First-principles data

Compound; Case; Theory; Remark; Gallium-71 quadrupolar coupling C_Q [MHz]; EFG asymmetry parameter η
InGaZnO4 in a low-density amorphous state at 5.53 g/cm³; "Ga atom (bonded to 4 O; 3.63 Å from the defect) at an O vacancy (charge 0; the missing O was bonded to 1 In, 1 Ga and 2 Zn; nearest metals In at 1.9 Å, Zn at 2.0 Å, Zn at 2.2 Å, Ga at 2.3 Å and Zn at 3.6 Å)"; r2SCAN; "such values missed their lab check; a learned potential made the glass"; -26.3; 0.43